First-principles data

Within r2SCAN+D3(BJ), NbRe3S4Se4 (space group P-6m2) is found to have a mean atomic volume of 19.6 Å³ per atom.

Within PET-OMat-S (machine-learned potential), AgCd2SbSe4 (space group Cm) is found to have a mean atomic volume of 29.9 Å³ per atom.

Sc2Hf2CoIrCu2 (space group P-4m2, tetragonal) was studied in DFT-PBEsol, where its mean atomic volume equals 16.1 Å³ per atom.

Within OFR2, SrGe2Te3 (space group P-3m1, trigonal) is found to have a mean atomic volume of 29.3 Å³ per atom.